{"formula": "Ga4Al4PAs7", "sg": "#146", "case": "substitutional Ge impurity at the Al site (site 2 of 2), on 1 of 8 sublattice sites", "xc": "r²SCAN+D3(BJ)", "largest spin moment on one atom [μB]": 0.103}
{"formula": "MgGeP2", "sg": "#115", "case": "neutral P on the Ge site, 32-atom supercell, elemental reference states", "xc": "r2SCAN", "defect formation energy [eV]": 1.17}
{"formula": "NbV2Ga2(001)", "sg": "#12", "case": "film 9.7 angstroms in thickness", "xc": "vdW-DF-C09", "density of states within about 0.2 eV of the Fermi level [states/eV per atom]": 0.899, "spin polarisation near the Fermi level [%]": 25.51, "largest spin moment on one atom [μB]": 2.341}
{"formula": "CaPtCuGa2(100)", "sg": "#129", "case": "film 6.4 angstroms in thickness", "xc": "r²SCAN+SOC", "remark": "doubtful", "density of states within about 0.2 eV of the Fermi level [states/eV per atom]": 0.368}
{"formula": "ZrTi4NbN6", "sg": "#156", "case": "neutral vacant Nb site, 48-atom supercell, elemental reference states", "xc": "HSE06", "remark": "doubtful: it includes the strain energy of another functional's geometry", "defect formation energy [eV]": 1.24}
{"formula": "YPd2Sn", "case": "film, in (110) orientation,, about 7 Å thick, with rhodium in place of the outermost palladium", "xc": "HSE06", "theoretical band gap [eV]": 0.00}
{"formula": "Rb2CaSn2Se4", "sg": "C2/m", "case": "(010) surface, 4.2 Å film", "xc": "PBEsol", "ionization energy [eV]": 4.62}
{"formula": "CaRu2Zn2B", "sg": "#123", "case": "substitutional Co impurity at the Ru site, on 1 of 8 sublattice sites", "xc": "r2SCAN", "lattice constant a [Å]": 4.157, "lattice constant c [Å]": 5.401, "mean distance from the doped site to its 2 nearest neighbours [Å]": 2.023, "change in volume per atom [%]": -1.335}
{"formula": "Ta7Nb", "sg": "I4/mmm", "case": "(100) surface, 11.6 Å film", "xc": "PBEsol", "surface energy [J/m2]": 2.58}
{"formula": "Pb4Cd2Se5Te", "sg": "#164", "case": "neutral vacant Cd site, 36-atom host supercell", "xc": "r2SCAN", "mean outward shift of the defect site's first shell of neighbours [Å]": 0.094, "largest shift of a host atom [Å]": 0.133}
{"formula": "Na3AuO2(100)", "sg": "#136", "case": "film 14.5 angstroms in thickness", "xc": "HSE06", "surface energy [J/m2]": 0.55}
{"formula": "RbKSb2S4(100)", "sg": "#5", "case": "film 7.6 angstroms in thickness", "xc": "r2SCAN", "electron affinity [eV]": 2.17}
{"formula": "Mn2CoB2", "sg": "#65", "xc": "PBEsol+DMFT", "largest lasting moment of a d shell in the paramagnet [μB]": 1.152, "largest instantaneous moment of a d shell [μB]": 2.204}
{"formula": "Sc2TeS", "sg": "#160", "case": "neutral S on the Te site, 28-atom host supercell", "xc": "r2SCAN", "mean outward shift of the defect site's first shell of neighbours [Å]": -0.130, "largest shift of a host atom [Å]": 0.161}
{"formula": "TaNi14Ga", "sg": "#123", "xc": "r2SCAN", "density of states within about 0.4 eV of the Fermi level [states/eV per atom]": 0.956, "spin polarisation near the Fermi level [%]": -65.61, "largest spin moment on one atom [μB]": 0.982}
{"formula": "Ni3AuSn6", "sg": "#166", "xc": "r2SCAN", "energy of formation [eV/atom]": -0.16}